Computed values

Calculations on the reaction Ru(PhEt)(chd)* → Ru(PhEt)* + chd* on Ru(0001) precovered with 0.6 PhEt per nm² (1.59 nm² cell, PhEt: ethylbenzene, chd: 1,3-cyclohexadiene) with r2SCAN+rVV10//rev-vdW-DF2 (remark: the same calculation in rev-vdW-DF2 missed its lab check on clean surfaces' barriers; the barrier may be too high, as the path starts above the reactants' lowest state; the clean surface's value is doubtful; further bonds break past the saddle; it binds differently on the clean surface) yield a difference in gas-referenced transition-state energy between the covered and clean surfaces (covered − clean) of 2.74 eV.
Calculations on the reaction Sc(MeCp)3* → Sc(cyclo[C(CH2)CHCHCHCH])(MeCp)2* + H* on Al/Sc-terminated Al3Sc(111) precovered with 6.9 H per nm² (2.03 nm² cell) with RPBE//rev-vdW-DF2 (remark: the barrier may be too high, as the path starts above the reactants' lowest state; the search may have missed a lower arrangement of the layer) yield a difference in gas-referenced transition-state energy between the covered and clean surfaces (covered − clean) of 0.54 eV.
With rev-vdW-DF2, we obtain for the reaction Rh(EtCp)(cod)* → Rh(EtCp)* + cod* on Rh(211) precovered with 7.9 NH per nm² (1.78 nm² cell, cod: 1,5-cyclooctadiene) (remark: this method missed its lab check on clean surfaces' barriers; the clean surface was searched harder than the layer; DFT didn't follow the whole path; it binds differently on the clean surface; the clean surface's value is doubtful) a difference in gas-referenced transition-state energy between the covered and clean surfaces (covered − clean) of 3.68 eV.
Calculations on the splitting of surface-bound AlH(CH3)2 into surface-bound Al(CH3)2 and H on the Al/Rh-terminated (110) face of RhAl already carrying 3.0 CH2CHCH2 adsorbates per square nanometer (in-plane cell area 1.01 nm²) with optB88-vdW//rev-vdW-DF2 (remark: the same calculation in rev-vdW-DF2 missed its lab check on clean surfaces' barriers; the clean surface's value is doubtful) yield a difference in gas-referenced transition-state energy between the covered and clean surfaces (covered − clean) of 0.13 eV.
With r2SCAN+rVV10//rev-vdW-DF2, we obtain for H2O2* dissociation to 2 OH* on Ir(111) with 1.9 ethylcyclopentadienyl (EtCp) per nm² (in-plane cell area 1.61 nm²) (remark: the same calculation in rev-vdW-DF2 missed its lab check on clean surfaces' barriers; it binds differently on the clean surface; the clean surface's cell may differ in width) a difference in gas-referenced transition-state energy between the covered and clean surfaces (covered − clean) of -0.09 eV.
Calculations on the elementary step Al(CH3)2Cl* → Al(CH3)2* + Cl* on the Al termination of Al3Ta(110) at 15.1 nm⁻² F precoverage (in-plane cell area 1.4 nm²) with r2SCAN+rVV10//rev-vdW-DF2 (remark: the same calculation in rev-vdW-DF2 missed its lab check on clean surfaces' barriers; the layer has a lower arrangement that the search missed; the surface itself rearranges; counts from the reactant's rearranged layer; the search may have missed a lower arrangement of the layer; may include a further rebuilding of the surface; it binds differently on the clean surface; the clean surface's value is doubtful) yield a difference in gas-referenced transition-state energy between the covered and clean surfaces (covered − clean) of -0.89 eV.
Calculations on the reaction MoHCp(CO)3* → MoH(CO)3* + (Cp)* on Mo(110) precovered with 1.7 (Cp) per nm² (in-plane cell area 1.75 nm²) with rev-vdW-DF2 (remark: this method missed its lab check on clean surfaces' barriers; only an estimate, as no saddle converged; the clean surface's value is doubtful) yield a difference in gas-referenced transition-state energy between the covered and clean surfaces (covered − clean) of 0.28 eV.
Calculations on the reaction Cu(dmap)2* → Cu(dmap)* + dmap* on Al-terminated θ-CuAl2(001) precovered with 5.5 CH3 per nm² (1.83 nm² cell, dmap: 1-dimethylamino-2-propoxide) with r2SCAN+rVV10//rev-vdW-DF2 (remark: the same calculation in rev-vdW-DF2 missed its lab check on clean surfaces' barriers; the surface itself rearranges; the layer rearranges into a higher form than its reference, and a lower one may exist; the clean surface's value is doubtful) yield a difference in gas-referenced transition-state energy between the covered and clean surfaces (covered − clean) of 1.26 eV.
Calculations on the reaction Si3H8* → SiH3SiH2SiH2* + H* on Si-terminated IrSi(011) (axes b < a < c) precovered with 2.5 CH2CHCH2 per nm² (1.57 nm² cell) with optB88-vdW//rev-vdW-DF2 (remark: the same calculation in rev-vdW-DF2 missed its lab check on clean surfaces' barriers; the saddle has no imaginary mode on a rigid slab; the layer rearranges into a higher form than its reference, and a lower one may exist; the saddle is mainly another motion than the bond's breaking; it binds differently on the clean surface; the clean surface's value is doubtful) yield a difference in gas-referenced transition-state energy between the covered and clean surfaces (covered − clean) of 0.48 eV.
Calculations on the reaction Ni(iPr-amd)2* → Ni(CH3CH(CH3)NC(CH2)NCH(CH3)CH3)(iPr-amd)* + H* on Ni/Si-terminated NiSi(111) precovered with 3.9 Cl per nm² (1.54 nm² cell, iPr-amd: N,N'-diisopropylacetamidinate) with r2SCAN+rVV10//rev-vdW-DF2 (remark: the same calculation in rev-vdW-DF2 missed its lab check on clean surfaces' barriers; the saddle has no imaginary mode on a rigid slab; the surface itself rearranges; the layer rearranges into a higher form than its reference, and a lower one may exist; the search may have missed a lower arrangement of the layer; the clean surface was searched harder than the layer; it binds differently on the clean surface) yield a difference in gas-referenced transition-state energy between the covered and clean surfaces (covered − clean) of 1.57 eV.
With RPBE//rev-vdW-DF2, we obtain for the reaction RuCl4* + Si* → RuCl3* + SiCl* on Ru/Si-terminated CsCl-type RuSi(110) precovered with 14.4 Si per nm² (in-plane cell area 0.97 nm²) (remark: the surface itself rearranges; only an estimate, as no saddle converged; it binds differently on the clean surface) a difference in gas-referenced transition-state energy between the covered and clean surfaces (covered − clean) of 1.69 eV.
Calculations on the elementary step Ta(CH3)3Cl2* → Ta(CH3)3Cl* + Cl* on the Si termination of TaSi2(10-12) at 6.5 nm⁻² I precoverage (in-plane cell area 1.53 nm²) with RPBE//rev-vdW-DF2 (remark: the saddle has no imaginary mode on a rigid slab; the surface itself rearranges; the layer rearranges into a higher form than its reference, and a lower one may exist; the search may have missed a lower arrangement of the layer; the saddle is mainly another motion than the bond's breaking; it binds differently on the clean surface) yield a difference in gas-referenced transition-state energy between the covered and clean surfaces (covered − clean) of 1.89 eV.
With optB88-vdW//rev-vdW-DF2, we obtain for MoO2(ads) → MoO(ads) + O(ads) on tetragonal MoSi2(112) (Si termination, Si precoverage 16.9 nm⁻²) (in-plane cell area 1.24 nm²) (remark: the same calculation in rev-vdW-DF2 missed its lab check on clean surfaces' barriers; the layer has a lower arrangement that the search missed; the barrier may be far too high, as the path may not begin at the reactant's lowest pose; the saddle has no imaginary mode on a rigid slab; the surface itself rearranges; counts from the reactant's rearranged layer; the clean surface was searched harder than the layer) a difference in gas-referenced transition-state energy between the covered and clean surfaces (covered − clean) of -1.05 eV.
With RPBE//rev-vdW-DF2, we obtain for the reaction Ni(CH2CHCH2)2* → Ni(CH2CHCH2)(CH2CCH2)* + H* on Ni-terminated δ-Ni2Si(100) (axes b < a < c) precovered with 7.6 H per nm² (in-plane cell area 1.05 nm²) (remark: the layer rearranges into a higher form than its reference, and a lower one may exist; the barrier may be too low, as DFT didn't follow the whole path; it binds differently on the clean surface) a difference in gas-referenced transition-state energy between the covered and clean surfaces (covered − clean) of 0.64 eV.
With RPBE//rev-vdW-DF2, we obtain for the splitting of surface-bound Ni(CH2CHCH2) into surface-bound Ni(CH2CHCH) and H on the Al/Ni-terminated (110) face of NiAl already carrying 6.4 Al(CH3) adsorbates per square nanometer (in-plane cell area 0.94 nm²) (remark: the layer rearranges into a higher form than its reference, and a lower one may exist; it binds differently on the clean surface) a difference in gas-referenced transition-state energy between the covered and clean surfaces (covered − clean) of 0.91 eV.
With RPBE//rev-vdW-DF2, we obtain for SiHCl3(ads) → SiHCl2(ads) + Cl(ads) on WSi2(112) (tetragonal, Si termination, O precoverage 12.9 nm⁻²) (in-plane cell area 1.24 nm²) (remark: the surface itself rearranges; may include a further rebuilding of the surface; the barrier may be too low, as DFT didn't follow the whole path; it binds differently on the clean surface) a difference in gas-referenced transition-state energy between the covered and clean surfaces (covered − clean) of 1.04 eV.
With RPBE//rev-vdW-DF2, we obtain for the reaction TiCpCl3* → TiCpCl2* + Cl* on Si-terminated C54-TiSi2(111) precovered with 17.6 Ti per nm² (in-plane cell area 1.36 nm²) (remark: it binds differently on the clean surface) a difference in gas-referenced transition-state energy between the covered and clean surfaces (covered − clean) of -3.87 eV.
Calculations on the elementary step Si3H8* → SiH3SiHSiH3* + H* on the Si termination of Mo3Si(110) at 17.0 nm⁻² O precoverage (in-plane cell area 1.35 nm²) with optB88-vdW//rev-vdW-DF2 (remark: the same calculation in rev-vdW-DF2 missed its lab check on clean surfaces' barriers; the layer has a lower arrangement that the search missed; the saddle has no imaginary mode on a rigid slab; the surface itself rearranges; counts from the reactant's rearranged layer; the top may be too high, as its layer is in a higher form than the reactant's; the search may have missed a lower arrangement of the layer; may include a further rebuilding of the surface; it binds differently on the clean surface) yield a difference in gas-referenced transition-state energy between the covered and clean surfaces (covered − clean) of 2.13 eV.
Calculations on the elementary step NbBr5* → NbBr4* + Br* on the Si termination of NbSi2(10-12) at 16.9 nm⁻² Nb precoverage (in-plane cell area 1.53 nm²) with RPBE//rev-vdW-DF2 (remark: the surface itself rearranges; counts from the reactant's rearranged layer; the layer is metastable; the clean surface was searched harder than the layer; only an estimate, as no saddle converged; the clean surface's value is doubtful) yield a difference in gas-referenced transition-state energy between the covered and clean surfaces (covered − clean) of -4.00 eV.
Calculations on the reaction Al(CH3)3* → Al(CH3)2* + CH3* on Al-terminated γ-TiAl(110) precovered with 8.8 CH3 per nm² (1.37 nm² cell) with optB88-vdW//rev-vdW-DF2 (remark: the same calculation in rev-vdW-DF2 missed its lab check on clean surfaces' barriers; the layer has a lower arrangement that the search missed; the saddle has no imaginary mode on a rigid slab; the surface itself rearranges; the layer rearranges into a higher form than its reference, and a lower one may exist; the search may have missed a lower arrangement of the layer; may include a further rebuilding of the surface; the layer is metastable; it binds differently on the clean surface) yield a difference in gas-referenced transition-state energy between the covered and clean surfaces (covered − clean) of 2.79 eV.
With rev-vdW-DF2, we obtain for Si3H8* → SiH3SiH2SiH2* + H* on the Si-terminated CoSi2(111) surface with 0.7 iPr-DAD/nm² preadsorbed (1.49 nm² cell, iPr-dad: 1,4-diisopropyl-1,4-diazabutadiene) (remark: this method missed its lab check on clean surfaces' barriers; the clean surface's cell may differ in width; the clean surface's value is doubtful) a difference in gas-referenced transition-state energy between the covered and clean surfaces (covered − clean) of 0.04 eV.
Calculations on the reaction SiH3CH3* → CH3* + SiH3* on Si-terminated PtSi(011) (axes b < a < c) precovered with 6.3 Cl per nm² (in-plane cell area 1.58 nm²) with rev-vdW-DF2 (remark: this method missed its lab check on clean surfaces' barriers; only an estimate, as no saddle converged; it binds differently on the clean surface) yield a difference in gas-referenced transition-state energy between the covered and clean surfaces (covered − clean) of 0.94 eV.
With optB88-vdW//rev-vdW-DF2, we obtain for the reaction Co(Me-amd)2* + H* → Co(Me-amd)* + HMe-amd* on Co/Si-terminated CoSi(100) precovered with 10.2 H per nm² (1.56 nm² cell, HMe-amd: N,N'-dimethylacetamidine, Me-amd: N,N'-dimethylacetamidinate) (remark: the same calculation in rev-vdW-DF2 missed its lab check on clean surfaces' barriers; the clean surface was searched harder than the layer; DFT didn't follow the whole path; the clean surface's cell may differ in width; it binds differently on the clean surface) a difference in gas-referenced transition-state energy between the covered and clean surfaces (covered − clean) of 1.98 eV.